Computed values

SiH3SiH2 on Si-terminated NbSi2(10-12) with 6.5 Br atoms per nm² preadsorbed, surface cell area 1.53 nm² | rev-vdW-DF2 (remark: this method missed its lab check on clean surfaces; the surface itself rearranges; the layer rearranges into a higher form than its reference, and a lower one may exist; an adsorbed state may be short-lived) | ΔE_f [SiH4(g)/H2(g) reference]: -0.49 eV
atomic O adsorbed on Rh(211) precovered with 5.6 Cl per nm², 1.07 nm² cell | r²SCAN+rVV10//rev-vdW-DF2 (remark: the same calculation in rev-vdW-DF2 missed its lab check on clean surfaces; the slab's lower magnetic state isn't used) | ΔE_f [H2O(g)/H2(g) reference]: 0.94 eV | shift in adsorption energy vs. the clean surface (positive if weaker): 0.83 eV
atomic O adsorbed on Si/Ti-terminated C54-TiSi2(131) (axes a < b < c) | RPBE//rev-vdW-DF2 (remark: the same calculation in rev-vdW-DF2 missed its lab check) | ΔE_f [H2O(g)/H2(g) reference]: -1.49 eV
oxygen interstitial close to the amorphous HfO2/amorphous InGaZn4O7 interface, depth of 0.5 Å in amorphous InGaZn4O7 from interface 1, 2 O neighbor(s) in charge state +2, 2 Hf and 1 Zn neighbor(s) in charge state -2, E_F = E_VBM of a-InGaZn4O7, referenced to molecular O2 | hybrid DFT (HSE06) (remark: one site in one model; its depth differs with its charge; not checked against measurements) | formation energy, charge state +2: -1.56 eV | formation energy, charge state +1: 0.08 eV